First-principles data

According to DFT (r2SCAN), a neutral bromine-on-manganese antisite in RbMnCl2Br (I4/mcm, no. 140) (supercell of 40 atoms) has a mean outward relaxation of the nearest neighbours around the defect of 0.360 Å and a greatest distance moved by any host atom of 0.465 Å. According to SevenNet-0 (machine-learned potential), a neutral vanadium-on-titanium antisite in TiV7 (R-3m, no. 166) (titanium-rich, 32 atoms/cell) has an E_f of -0.34 eV. According to hybrid DFT (HSE06), ThCr2Si2-type SrRh2As2(100) surface (thickness t = 4.0 Å) (remark: doubtful: it includes the strain energy of another functional's geometry) has an E_surf of 1.01 J m-2. According to hybrid DFT (HSE06), Hf substituting for Bi in BiRhF6 (R-3) (1 in 4) has a theoretical largest gap near EF of 2.243 eV, a theoretical gap between the highest occupied and lowest unoccupied levels of 0.000 eV, a total magnetization of the cell of 1 μB and a largest atomic spin magnetic moment of 0.266 μB.